First-principles data

Formula & Symmetry & Method & Atomic volume [Å³ per atom] \\
\hline
Ga$_2$NbPO$_8$ & P-4 & HSE06 hybrid DFT & 18.9 \\